RPBE on rev-vdW-DF2 geometries run on single Zr atom on free-standing monolayer 1H-TaS₂ with one S of the top layer substituted by O (remark: the same calculation in r2SCAN+rVV10 missed its lab check) finished: E_bind at the most favourable binding site, free-atom reference, positive when bound = 7.06 eV, penetration transition-state energy vs. free atom = -3.97 eV, ΔE at the most stable site, relative to an adatom on the defect-free sheet = -0.51 eV, energy at the top of the pass-through path measured from the adatom state on the pristine monolayer = 2.58 eV
harmonic transition-state theory on optB88-vdW//rev-vdW-DF2 run on the reaction CH3CH2OH* → CH3CHOH* + H* on Mo(110) precovered with 2.3 (Cp) per nm², 1.75 nm² cell (remark: the same calculation in rev-vdW-DF2 missed its lab check on clean surfaces' barriers; any barrier to entering the layer is left out) finished: log10 γ (reaction probability per gas-phase collision with the surface, no blocking by the layer, 300 °C) = -4.5
transition-state theory on r2SCAN+rVV10 run on Si₀.₅Ge₀.₅ (001) 2x1, clean, fully strained to Si, in-plane strain −2.0%, reaction Si2H6(g) → Si2H5* + H* (dissociative adsorption; Si2H5 goes to the Ge atom and H to the Si atom) at the two atoms of one dimer (bare Si and bare Ge), slab model with a 2.36 nm² lateral cell (remark: this method missed its lab check on barriers; one random arrangement of the alloy) finished: log10 of the rate in s⁻¹ per unoccupied site for gas-phase reactant at 1 Torr crossing the barrier at 400 °C = 3.9, log10 of the rate in s⁻¹ per unoccupied site for gas-phase reactant at 1 Torr crossing the barrier at 600 °C = 3.4, log10 of the rate in s⁻¹ per unoccupied site for gas-phase reactant at 1 Torr crossing the barrier at 800 °C = 3.2, log10 of the rate in s⁻¹ per unoccupied site for gas-phase reactant at 1 Torr crossing the barrier at 1000 °C = 3.1, log10 k_ads→TS (k in s⁻¹) at 400 °C = 9.4, log10 k_ads→TS (k in s⁻¹) at 600 °C = 9.9
RPBE//r2SCAN+rVV10 run on tetragonal SrTiO₃(001), SrO-ended, hydroxylated and restructured, bearing OH bridged between two Sr as well as lattice OH, with 3.3 OH nm⁻² replaced by Br, removal of one surface atom as SrBr2(g), periodic surface cell, 1.21 nm² in area (remark: not checked against measurements; an upper bound) finished: energy of removal at the most favourable site found, using surface ligands where any are needed = 2.41 eV
HISS run on interstitial Si near the interface of SiO2 on Si(001) (model 3), 5.4 Å into the Si from interface 1, bonded to 4 Si at charge +2, bonded to 4 Si at charge -1 (remark: one site in one model; a metastable level in HSE06; the defect moves or rebonds away from this site; its depth differs with its charge; the same calculation in HSE06 missed its lab check) finished: +1/0 trap level above the silicon valence band edge = 0.66 eV
r²SCAN run on Ag3Sn (Pmmn), D0a structure, axes b < c < a, in shear on (010) along [001], other stresses relaxed finished: E_strain at shear strain γ = 12.2% = 21.3 meV atom⁻¹, E_strain at shear strain γ = 14% = 25.8 meV atom⁻¹
PBEsol ΔSCF on r2SCAN geometries run on monoclinic hafnia (P2₁/c), Zr_Hf–Mg_Hf center, charge -2, atom: Zr with 7 O at 1.99 to 2.32 Å, part of the defect (remark: such values missed their lab check, which had only other elements) finished: Zr 3d core-level binding energy shift relative to substitutional Zr on the Hf site in charge state 0 = -0.49 eV
LAK ΔSCF on r2SCAN geometries run on monoclinic HfO2(001) between Ti3AlC(001) electrodes, Ti atom (bonded to 2 C at 2.02 Å, 1 F at 2.14 Å and 2 Al at 2.77 to 2.88 Å; bonded to the added F; 2.1 Å into the electrode from the electrode's other outer plane) at interstitial F (4.1 Å into the electrode from the electrode's outer plane) in a stack (remark: atoms' shifts narrowly missed their lab check; one small model of the interface; the stack's own moments are left out) finished: ΔBE (Ti 2p, same atom, with defect minus without) = 0.24 eV
ωB97M-V/C-PCM//B3LYP-D4 run on aqueous reaction Si(NH₂)F₂-N(SiH₃)₂ + HF + HCl (Si–N cleavage, silicon nitride cluster model), explicit solvation by 3 extra waters, 1 molar etchant in preassociated form, associative channel (remark: this method missed its lab check; in ωB97M-V/SMD it lies below a neighboring minimum, so is no barrier from that side) finished: free energy of TS1 (Si–F formation with H transfer) relative to the isolated reactants at 25 °C = 13.8 kJ mol⁻¹, Gibbs energy ΔG of transition state 3 (hydrogen transfer step) with respect to infinitely separated reactants at 25 °C = -41.4 kJ mol⁻¹
LAK on r2SCAN geometries run on amorphous In-Ga-Zn oxide (In:Ga:Zn = 2:3:1), O atom (bonded to 2 Ga and 1 Zn; 2.71 Å from the defect) at an O vacancy (charge +2; the missing O was bonded to 2 Ga and 1 Zn; nearest metals Ga at 2.0 Å, Zn at 2.1 Å, Zn at 2.7 Å, Ga at 3.2 Å and Ga at 3.2 Å) (remark: such values missed their lab check; a learned potential made the glass; includes a lasting rearrangement of the glass) finished: ¹⁷O quadrupole coupling C_Q (eQV_zz/h) = 4.53 MHz
HISS run on defect complex of C_O and H near the interface of amorphous HfO₂ on amorphous InGaZnO₄, within non-crystalline InGaZnO₄, 3.1 Å from interface no. 1 (remark: one site in one model; includes a wider rearrangement of the stack; the passivant doesn't stay bonded at the defect; not checked against measurements) finished: H binding energy at fixed charge state q = -1 (free-atom reference, positive = bound) = 4.19 eV
ωB97X-D3(BJ) run on protonolysis reaction Mo(CH₂CHCH₂)₄(g) + CH₃OH(g) → Mo(CH₂CHCH₂)₃(CH₃O)(g) + CH₃CHCH₂(g) finished: newly formed Mo–O bond distance in product 1 = 1.95 Å, Mayer bond order between the newly bonded Mo and O atoms in the first product = 0.88, first product's Hirshfeld charge on molybdenum = 0.58 e, H–C internuclear separation for the new bond in the second-listed product = 1.10 Å, Mayer bond index for the H-C bond formed in the second product = 0.96
transition-state theory on HSE06-D3(BJ)//r2SCAN+rVV10 with a ωB97M-V cluster correction run on (101) surface of α-cristobalite SiO₂ with 4.9 Q³ silanols per nm², reaction O-H* + Ti(C5Me5)(OMe)3 → O-Ti(C5Me5)(OMe)2* + MeOH (first ligand exchange), simulation box cross-sectional area: 1.63 nm2 (remark: r2SCAN+rVV10 missed its lab check on barriers) finished: log10 surface reaction rate constant (s⁻¹, from the adsorbed state, 100 °C) = 8.5, log10 surface reaction rate constant (s⁻¹, from the adsorbed state, 200 °C) = 9.4, log10 surface reaction rate constant (s⁻¹, from the adsorbed state, 300 °C) = 10.0, log10 surface reaction rate constant (s⁻¹, from the adsorbed state, 400 °C) = 10.4
HSE06 at r2SCAN's lattice run on ordered Hf₀.₅Zr₀.₅O₂ (Pc), Ti_Hf–C_O center, polar orthorhombic phase, Hf and Zr in alternate (001) planes, charge +2, at a 3-fold site of O, C1 symmetry, local vibrational mode: the only one (remark: its lab check passed, but had no case like this) finished: mode frequency (harmonic) = 998 cm⁻¹
ωB97X-D3(BJ) run on transition state of the gas-phase ligand exchange Sc(MeCp)3 + AlCl3 → Sc(MeCp)2Cl + Al(MeCp)Cl2, step 1 of 2 on the singlet surface finished: d(Al–C) for the bond formed by the reaction = 2.06 Å, Mayer bond order for the aluminum–carbon bond established in the course of the reaction = 0.79
ωB97M-V/C-PCM//B3LYP-D4 run on breaking of the Si-C bond by H2O attack on Si(OH)₃-CH₃ (a molecular model of low-k organosilicate) in aqueous media, alternative direct route with no adduct rather than the lowest route found, in neat water with 6 additional explicit waters (remark: this method missed its lab check) finished: Gibbs free energy barrier at 25 °C (largest rise from the reactants or any preceding minimum) = 217.3 kJ mol⁻¹